DFT results

crystal  space group  method  remark  ΔEf [eV per atom]
tetragonal AgRhPt2Al4  P4mm, no. 99  r²SCAN  -  -0.79
orthorhombic HfMoN2  Pmmn, no. 59  PET-OMat-S (machine-learned potential)  -  -1.03
monoclinic LiAg2La3O6  C2/m, no. 12  MACE-MPA-0 (machine-learned potential)  -  -2.54
monoclinic NaLiBF5  C2/c, no. 15  GGA-PBEsol  -  -2.91
trigonal MgSb2C2  P-3m1, no. 164  DFT-LDA  doubtful: it includes the strain energy of another functional's geometry  0.67
monoclinic ordered In0.5Ga0.5As0.25Sb0.5P0.25  Pm, no. 6  r²SCAN  -  -0.26
rhombohedral Ag3NbS3Se  R3m, no. 160  DFT-LDA  -  -0.48
Heusler TiFe2Sn  -  RPA@r²SCAN  -  -0.29
triclinic ordered Al0.25In0.75P0.5As0.25Sb0.25  P1, no. 1  r²SCAN  -  -0.38
trigonal ordered Cs0.5Rb0.5Te0.5Se0.5  P3m1, no. 156  HSE  -  -1.02
K2HfI6  R-3  rVV10  -  -1.52
tetragonal PdNi3Si2  P4mm, no. 99  HSE  -  -0.63
trigonal LiSrCuF6  P312, no. 149  r²SCAN  -  -2.90
trigonal Nb2W2TiC5  P3m1, no. 156  WC  doubtful: it includes the strain energy of another functional's geometry  -0.22
tetragonal CdSnGe2P4  I-4, no. 82  HSE  doubtful: it includes the strain energy of another functional's geometry  0.08
cubic lithium hexafluorotitanate  Fm-3m, no. 225  DFT-LDA  -  -3.15
cubic ordered Mg0.25Zn0.75Se  P-43m, no. 215  PET-OMat-S (machine-learned potential)  -  -0.84
Pb3STeSe  C2/m  DFT-LDA  -  -0.48
rhombohedral ordered HgS0.6Se0.2Te0.2  R3m, no. 160  GGA-PBEsol  -  -0.16
monoclinic ordered BeZn0.5Cd0.5Se2  Pm, no. 6  r²SCAN+D3(BJ)-ATM  -  -0.82
orthorhombic magnesium orthostannate  Imma, no. 74  r²SCAN  -  -2.43
monoclinic SrTeF6  C2/m, no. 12  PET-MAD-S 1.6 (machine-learned potential)  -  -2.90
rhombohedral divanadium trisulfide  R-3c, no. 167  HSE  -  -0.98
rhombohedral LaAuZn2  R3m, no. 160  MACE-MPA-0 (machine-learned potential)  -  -0.48
rhombohedral Sr2NaO2Br  R-3m, no. 166  AM05  doubtful: it includes the strain energy of another functional's geometry  -2.13
tetragonal ordered Ga0.2Al0.8N  I-4, no. 82  PET-MAD-S 1.6 (machine-learned potential)  -  -1.45
trigonal potassium bismuth disulfide  P-3m1, no. 164  HSE  -  -0.78
tetragonal PdPt3Ag2Ga2  I4mm, no. 107  r²SCAN+SOC  -  -0.41
cubic SrLaInSn  F-43m, no. 216  r²SCAN  -  -0.63
trigonal ordered HgSn2Se2.5Te0.5  P3m1, no. 156  GGA-PBEsol  -  -0.31
Sr2PbS4  P21/m  PET-MAD-S 1.6 (machine-learned potential)  -  -1.43
HfPd2  I4/mmm  MACE-MPA-0 (machine-learned potential)  -  -0.82